With HSE06, we obtain for Pr3RuO7 in Amm2 (remark: 4f levels left out) a computed energy gap of 2.51 eV. Calculations on C24H27N3O8SZn in P1 with r2SCAN+rVV10 yield a computed energy gap of 2.72 eV. With r2SCAN, we obtain for ScGe in Cmcm a computed energy gap of 0.00 eV. Calculations on C10H16N2O4 in P21 with HSE06 yield a computed energy gap of 4.68 eV.